formula; space group; system; functional; result
orthorhombic Sr6Au2Ga; Fmmm; -; r2SCAN+rVV10; "plasma frequency 2.27 eV; rms Fermi velocity 3.63 ×10⁵ m/s; resistivity times mean free path 38.8 ×10⁻¹⁶ Ω m²; lowest plasma frequency 1.63 eV; highest plasma frequency 3.07 eV; resistivity times mean free path along best axis 24.4 ×10⁻¹⁶ Ω m²"
monoclinic V2Au; C2/m; 197Au nuclear gamma resonance (NGR) spectrum; DFT (r2SCAN); "quadrupole splitting (Au) 1.94 mm/s; field gradient Vzz (Au) 17.5 ×10²¹ V/m²; field gradient's asymmetry (Au) 0.53"
orthorhombic VIr; Cmmm; -; r2SCAN + SOC; "magnetic anisotropy constant 0.0006 MJ/m³; magnetic anisotropy energy 0.0002 meV per magnetic atom"
hexagonal Sc3IrIn2Al3; P-62m; 193Ir nuclear gamma resonance (NGR) spectrum; DFT (r2SCAN); "quadrupole splitting (Ir) -1.80 mm/s; field gradient Vzz (Ir) -11.7 ×10²¹ V/m²; field gradient's asymmetry (Ir) 0.00"